Calculated properties

- interface of In0.1875Al0.125Ga0.6875As0.75P0.25 with GaAs on a (001) GaAs substrate: HSE06 + SOC ΔEc (GaAs relative to In0.1875Al0.125Ga0.6875As0.75P0.25) -0.0626 eV, ΔEv (In0.1875Al0.125Ga0.6875As0.75P0.25 relative to GaAs) -0.131 eV, theoretical band gap Eg of In0.1875Al0.125Ga0.6875As0.75P0.25 1.50 eV, theoretical band gap Eg of GaAs 1.30 eV
- Al0.375Ga0.625P/Al0.5625Ga0.4375P on Al0.5625Ga0.4375P(001): HSE06 + SOC ΔEc (Al0.5625Ga0.4375P relative to Al0.375Ga0.625P) -0.109 eV, ΔEv (Al0.375Ga0.625P relative to Al0.5625Ga0.4375P) 0.120 eV, theoretical band gap Eg of Al0.375Ga0.625P 2.23 eV, theoretical band gap Eg of Al0.5625Ga0.4375P 2.24 eV
- interface of In0.25Ga0.75As0.25Sb0.75 with Ga0.9375In0.0625Sb on a (001) GaSb substrate: HSE06 + SOC ΔEc (Ga0.9375In0.0625Sb relative to In0.25Ga0.75As0.25Sb0.75) 0.265 eV, ΔEv (In0.25Ga0.75As0.25Sb0.75 relative to Ga0.9375In0.0625Sb) -0.0885 eV, theoretical band gap Eg of In0.25Ga0.75As0.25Sb0.75 0.323 eV, theoretical band gap Eg of Ga0.9375In0.0625Sb 0.499 eV
- Al0.125Ga0.875As/GaAs on AlAs(001): HSE06 + SOC ΔEc (GaAs relative to Al0.125Ga0.875As) -0.0610 eV, ΔEv (Al0.125Ga0.875As relative to GaAs) -0.0770 eV, theoretical band gap Eg of Al0.125Ga0.875As 1.41 eV, theoretical band gap Eg of GaAs 1.27 eV
- interface of Cd0.625Zn0.375Se with Zn0.6875Cd0.3125S0.375Se0.625 on a (001) InP substrate: HSE06 + SOC ΔEc (Zn0.6875Cd0.3125S0.375Se0.625 relative to Cd0.625Zn0.375Se) 0.285 eV, ΔEv (Cd0.625Zn0.375Se relative to Zn0.6875Cd0.3125S0.375Se0.625) 0.0646 eV, theoretical band gap Eg of Cd0.625Zn0.375Se 1.62 eV, theoretical band gap Eg of Zn0.6875Cd0.3125S0.375Se0.625 1.97 eV
- interface of GaAs with Ga0.25In0.75P on a (001) GaAs substrate: HSE06 + SOC ΔEc (Ga0.25In0.75P relative to GaAs) -0.0551 eV, ΔEv (GaAs relative to Ga0.25In0.75P) 0.366 eV, theoretical band gap Eg of GaAs 1.30 eV, theoretical band gap Eg of Ga0.25In0.75P 1.61 eV
- InP/In0.9375Al0.0625As on InP(001): HSE06 + SOC ΔEc (In0.9375Al0.0625As relative to InP) -0.383 eV, ΔEv (InP relative to In0.9375Al0.0625As) -0.537 eV, theoretical band gap Eg of InP 1.38 eV, theoretical band gap Eg of In0.9375Al0.0625As 0.465 eV
- interface of Ge0.65625Si0.34375 with Ge0.09375Si0.90625 on a (001) Si0.625Ge0.375 substrate: HSE06 + SOC ΔEc (Ge0.09375Si0.90625 relative to Ge0.65625Si0.34375) -0.399 eV, ΔEv (Ge0.65625Si0.34375 relative to Ge0.09375Si0.90625) 0.451 eV, theoretical band gap Eg of Ge0.65625Si0.34375 0.851 eV, theoretical band gap Eg of Ge0.09375Si0.90625 0.902 eV
- In0.0625Al0.4375Ga0.5Sb/InAs0.25Sb0.75 on In0.25Al0.75Sb(001): HSE06 + SOC (remark: a layer has next to no gap) ΔEc (InAs0.25Sb0.75 relative to In0.0625Al0.4375Ga0.5Sb) -0.775 eV, ΔEv (In0.0625Al0.4375Ga0.5Sb relative to InAs0.25Sb0.75) -0.133 eV, theoretical band gap Eg of In0.0625Al0.4375Ga0.5Sb 0.909 eV, theoretical band gap Eg of InAs0.25Sb0.75 0.000761 eV
- interface of Ge0.625Si0.375 with Ge0.25Si0.75 on a (001) Si0.25Ge0.75 substrate: HSE06 + SOC ΔEc (Ge0.25Si0.75 relative to Ge0.625Si0.375) -0.361 eV, ΔEv (Ge0.625Si0.375 relative to Ge0.25Si0.75) 0.195 eV, theoretical band gap Eg of Ge0.625Si0.375 0.869 eV, theoretical band gap Eg of Ge0.25Si0.75 0.704 eV
- interface of Al0.875Ga0.125As0.0625Sb0.9375 with GaSb on a (001) GaSb substrate: HSE06 + SOC ΔEc (GaSb relative to Al0.875Ga0.125As0.0625Sb0.9375) -0.421 eV, ΔEv (Al0.875Ga0.125As0.0625Sb0.9375 relative to GaSb) -0.432 eV, theoretical band gap Eg of Al0.875Ga0.125As0.0625Sb0.9375 1.44 eV, theoretical band gap Eg of GaSb 0.589 eV
- interface of In0.5Ga0.5As0.625P0.375 with Al0.5In0.5As on a (001) InP substrate: HSE06 + SOC ΔEc (Al0.5In0.5As relative to In0.5Ga0.5As0.625P0.375) 0.320 eV, ΔEv (In0.5Ga0.5As0.625P0.375 relative to Al0.5In0.5As) 0.178 eV, theoretical band gap Eg of In0.5Ga0.5As0.625P0.375 0.931 eV, theoretical band gap Eg of Al0.5In0.5As 1.43 eV